Computed values

* hexagonal RbS in P63/mmc: r2SCAN+rVV10 G 10 GPa, Young's modulus E 25 GPa